DFT results

| formula | case | theory | remark | energy of the transition state less that on the clean surface, both relative to the gas [eV] |
|---|---|---|---|---|
| reaction N2H4* → 2 NH2* on Ru(10-15) precovered with 1.2 chd per nm² | 1.69 nm² cell, chd: 1,3-cyclohexadiene | r2SCAN+rVV10//rev-vdW-DF2 | the same calculation in rev-vdW-DF2 missed its lab check on clean surfaces' barriers; the clean surface's cell may differ in width | 0.39 |